DFT results

| compound | case | method | remark | adsorption energy before reaction, E(adsorbed) − E(separated) [eV] | energy of reaction between isolated reactants and isolated products [eV] | reaction energy from separated reactants to separated products, best site found [eV] | energy change from separated reactants to products still adsorbed on the surface [eV] | product desorption energy [eV] |
|---|---|---|---|---|---|---|---|---|
| α-cristobalite SiO2(101) with 4.9 single silanols per nm² | reaction O-Fe(iPr-amd)* + H2O → O-Fe(OH)* + HiPr-amd (co-reactant's ligand exchange; following O-H* + Fe(iPr-amd)2 → O-Fe(iPr-amd)* + HiPr-amd; the grafted Fe is bonded to one O and one OH of the surface; iPr-amd = N,N'-diisopropylacetamidinato), 1.63 nm² cell | RPBE//r2SCAN+rVV10 | not checked against measurements | -0.41 | -0.25 | -0.50 | -0.76 | 0.50 |